r²SCAN predicts that Nb3W2Mo4 (space group I4/mmm, no. 139) has a magnetic moment of 0.00 μ_B/atom.

r²SCAN gives K2Sc3Te6 (space group C2/m) a magnetic moment of 0.00 μ_B/atom.